When a neutral Cu vacancy (site 1 of 4) in Cu6InSi (Pmm2) (32-atom cell, from the pure elements) is calculated with r²SCAN, the formation energy is 0.71 eV.